Crystal & Case & Functional & Remark & net Bader charge of the chlorine atom in the ground state [e] & q$_{Bader}$(Cl) with the core hole (hole charge included) [e] & ΔN$_{Bader}$ of the adsorbate (core-hole state minus ground state, overestimates charge transfer) \\
\hline
bare β-Ga2O3(010) & Cl atom (bonded to Hf, and to 2 Ga of the surface) of intact adsorbed HfCl4, coverage 0.73 per nm² & r2SCAN on r2SCAN+rVV10 geometries & the surface is metastable, as it has a lower form; at best metastable, as a reacted form is lower; a bond of the surface opens & -0.60 & 0.03 & 0.28 \\
pristine iridium (111) substrate & Cl atom (bonded to 2 Ir of the surface) of the adsorbed product of the step MoCl4* → MoCl3* + Cl* (earlier: MoCl5 dissociates at its bond to Cl), adsorbed at a surface density of 0.98 × 10¹⁴ per cm² & r2SCAN on r2SCAN+rVV10 geometries & the product may have lower forms & -0.37 & 0.03 & 0.70 \\